bare Ir(111) versus amorphous SiO2 with 4.1 OH per nm², initial uptake of HfCl4 with no inhibitor, precursor at 10 Pa | transition-state theory on rev-vdW-DF2//r2SCAN+rVV10 (no better than guessing on published processes) (remark: this method missed its lab check on sticking probabilities; first steps on ideal surfaces, not a film's selectivity; one patch of a glass that a learned potential made; the limits are for a further step that takes 1 s or no time; the slab has a lower form; this approach missed its lab check on selectivity; uptake on Ir(111) may be too high) | lower bound on the orders of magnitude by which uptake is faster on Ir(111) than on SiO2 at 250 °C: -3.8 | lower bound on the orders of magnitude by which uptake is faster on Ir(111) than on SiO2 at 350 °C: -5.2 | maximum log10 ratio of uptake rates, Ir(111) over SiO2, at 250 °C (upper bound): 0.4 | maximum log10 ratio of uptake rates, Ir(111) over SiO2, at 350 °C (upper bound): 1.0